Calculated properties

| compound | space group | system | method | result |
|---|---|---|---|---|
| SrTaNO2 | Pm | neutral O vacancy (site 2 of 6), 30-atom cell | r²SCAN | average outward breathing displacement of the defect's nearest neighbours -0.050 Å; displacement d_max of the most displaced host atom 0.201 Å |
| Zr3Ta2C5 | - | (100) film, about 14 Å thick ({211} on the underlying cubic axes) | HISS | computed Eg 0.0 eV |